When BP grown at 1100 °C (anion share 0.2) with Be at a doping level of 10^19 cm⁻³ is calculated with VASP (PBEsol) (remark: an upper limit), the log10 of the compensating charge density in cm⁻³ is 12.

We ran our DFT code (r²SCAN) on cubic AlN doped with magnesium to a concentration of 10^15 cm⁻³ and annealed at 1100 °C after growth at 1100 °C, anion share 1 and a hydrogen pressure of 10^−1 bar (remark: hydrogen from H2 or its compound with the anion, whichever gives it the lower chemical potential; an upper limit) and found that its log10 of the compensating charge density in cm⁻³ is 12.

When WS<sub>2</sub> grown at 900 °C (anion share 0) with Ta at a doping level of 10^17 cm⁻³ is calculated with HSE06 defect energies in mass action (remark: an upper limit), the log10 of the compensating charge density in cm⁻³ is 12.

When WSe<sub>2</sub> grown at 650 °C (anion share 0.3) with Nb at a doping level of 10^20.56 cm⁻³ is calculated with VASP (PBEsol) (remark: an upper limit), the log10 of the compensating charge density in cm⁻³ is 12.

When MoS<sub>2</sub> grown at 700 °C (anion share 0) with P at a doping level of 10^17 cm⁻³ is calculated with VASP (PBEsol with hybrid band edges) (remark: an upper limit), the log10 of the compensating charge density in cm⁻³ is 12.

We ran HSE (33% exact exchange) defect energies in mass action on CuI grown at 190 °C (anion share 0.75) with Na at a doping level of 10^16.5 cm⁻³ (remark: an upper limit) and found that its log10 of the compensating charge density in cm⁻³ is 12.

When Ga-doped Si (10^17.15 cm⁻³) grown at 600 °C is calculated with HSE (25% exact exchange in Si, 33% in Ge) defect energies with mass action (remark: an upper limit), the log10 of the compensating charge density in cm⁻³ is 12.

When C-doped GaAs (10^15.5 cm⁻³) grown at 550 °C with an anion share of 0.42 is calculated with HSE (33% exact exchange) defect energies with PBEsol corrections in mass action (remark: an upper limit), the log10 of the compensating charge density in cm⁻³ is 12.

We ran our DFT code (r²SCAN) on Ga-doped Ge (10^19.85 cm⁻³) grown at 900 °C (remark: an upper limit) and found that its log10 of the compensating charge density in cm⁻³ is 12.

When Cu<sub>2</sub>O grown at 690 °C (anion share 1) with Na at a doping level of 10^18.5 cm⁻³ is calculated with our DFT code (r²SCAN), the log10 of the compensating charge density in cm⁻³ is 14.62.

When SnS, doped with 10^18.68 cm⁻³ Na, grown at 340 °C with anion share 1 is calculated with VASP (PBEsol with hybrid band edges) (remark: an upper limit), the log10 of the compensating charge density in cm⁻³ is 12.

We ran HSE (25% exact exchange in Si, 33% in Ge) defect energies in mass action on GeSi grown at 900 °C with 50% Si and B doping of 10^19.2 cm⁻³ (remark: an upper limit) and found that its log10 of the compensating charge density in cm⁻³ is 12.

We ran HSE (33% exact exchange) defect energies in mass action on GaAs, doped with 10^17 cm⁻³ Zn, grown at 475 °C with anion share 0.33 and 10^−1 bar of hydrogen, annealed at 475 °C (remark: an upper limit) and found that its log10 of the compensating charge density in cm⁻³ is 12.

We ran our DFT code (r²SCAN) on GaP grown at 900 °C (anion share 0.5) with Be at a doping level of 10^17 cm⁻³ (remark: an upper limit) and found that its log10 of the compensating charge density in cm⁻³ is 12.

When B-doped Ge (10^18.1 cm⁻³) grown at 575 °C is calculated with our DFT code (r²SCAN) (remark: an upper limit), the log10 of the compensating charge density in cm⁻³ is 12.

We ran HSE (33% exact exchange) defect energies in mass action on SnSe grown at 300 °C (anion share 1) with Na at a doping level of 10^18.1 cm⁻³ (remark: an upper limit) and found that its log10 of the compensating charge density in cm⁻³ is 12.

We ran VASP (PBEsol with hybrid band edges) on Ge–45% Si alloy with aluminum doping of 10^16.6 cm⁻³, grown at 600 °C under a hydrogen partial pressure of 10^−1 bar and post-annealed at 300 °C (remark: an upper limit) and found that its log10 of the compensating charge density in cm⁻³ is 12.

When SnS with 10% SnSe, doped with 10^18.55 cm⁻³ Na, grown at 300 °C with anion share 0.85 is calculated with our DFT code (r²SCAN) (remark: an upper limit), the log10 of the compensating charge density in cm⁻³ is 12.

When a crystal of GaAs with beryllium doping of 10^18.35 per cm³, thermally annealed at 500 °C following 500 °C growth at anion share 0.5 under hydrogen at 10^−0.5 bar is calculated with our DFT code (r²SCAN) (remark: an upper limit), the log10 of the compensating charge density in cm⁻³ is 12.

We ran VASP (PBEsol) on CuAlO2, doped with 10^17.5 cm⁻³ Mg, grown at 1100 °C with anion share 0.6 and copper share 1 and found that its log10 of the compensating charge density in cm⁻³ is 15.46.

When GaAs–AlAs alloy (40% AlAs) doped with Zn to 10^18 cm⁻³ and grown at 650 °C at anion share 0.3 is calculated with our DFT code (r²SCAN) (remark: an upper limit), the log10 of the compensating charge density in cm⁻³ is 12.

We ran VASP (PBEsol) on 1700 °C-grown diamond (C) B-doped to 10^18.45 cm⁻³ (remark: an upper limit) and found that its log10 of the compensating charge density in cm⁻³ is 12.

When CuGaSe<sub>2</sub>:As (N_As = 10^19.5 cm⁻³, T<sub>growth</sub> = 950 °C, anion share = 0.7, Cu share = 1) is calculated with our DFT code (r²SCAN), the log10 of the compensating charge density in cm⁻³ is 19.63 and the dopant chemical potential relative to saturation is 0.187 eV.

We ran our DFT code (r²SCAN) on BAs grown at 900 °C (anion share 0.5) with Be at a doping level of 10^19.1 cm⁻³ (remark: an upper limit) and found that its log10 of the compensating charge density in cm⁻³ is 12.